Within r2SCAN+rVV10, Ag1 Ba2 Pd1 Sb2 (space group P-6m2, No. 187) is found to have an interband contribution to ε2 at 0.5 eV of 8.8, an interband contribution to ε2 at 0.75 eV of 17, an interband contribution to ε2 at 1 eV of 10, an interband contribution to ε2 at 1.25 eV of 2.9, an interband contribution to ε2 at 1.5 eV of 5.1 and an interband contribution to ε2 at 2 eV of 9.4.
Cs2 Np2 S6 U1 (space group C2/m, No. 12) was studied in r2SCAN+rVV10, where its hole effective mass along b equals 1.0 m₀ and its m*h,a equals 1.1 m₀.
Within DFT (r2SCAN), Cu4 Ge3 La2 Pd1 (space group P-4m2, No. 115) is found to have an electronic DOS at the Fermi energy of 0.36 per eV per atom.
Sc3Pd2Ag (space group P4/mmm) was studied in DFT (r2SCAN), where its electronic DOS at the Fermi energy equals 0.67 per eV per atom.
Within DFT (r2SCAN), Hg2 Mg2 Rh1 (space group I4/mmm, No. 139) is found to have a NN Mg–Rh separation of 2.68 Å and a NN Mg–Hg separation of 3.02 Å.
Ir1 Sc3 Si2 Y3 (space group P-62m, No. 189) was studied in DFT (r2SCAN), where its EFG Vzz (Y) equals 0.84 ×10²¹ V/m², its EFG asymmetry parameter η at the Y site equals 0.17, its EFG Vzz (Sc) equals 2.73 ×10²¹ V/m², its EFG asymmetry parameter η at the Sc site equals 0.36, its Sc quadrupolar coupling constant CQ (absolute value) equals 14.5 MHz and its highest nuclear quadrupole resonance frequency of scandium equals 3.07 MHz.
As1 Hf1 Mn1 (space group P21/m, No. 11) was studied in DFT (r2SCAN), where its volume magnetization μ0M equals 0.19 T and its spin polarization P at the Fermi energy equals -28 %.
Within hybrid DFT (HSE06), Ca1 O6 Ra2 W1 (space group Fm-3m, No. 225) is found to have a theoretical lowest direct bandgap of 4.29 eV, a theoretical band gap with SOC of 4.25 eV and a theoretical direct band gap with SOC of 4.28 eV.